DFT results

Crystal & Symmetry & System & Method & Remark & Surface formation energy [J m-2] \\
\hline
tetragonal Nb6MoRu (1 0 0) surface & I4/mmm & 6.8 Å thin film & hybrid DFT (HSE06) & doubtful: it includes the strain energy of another functional's geometry & 2.76 \\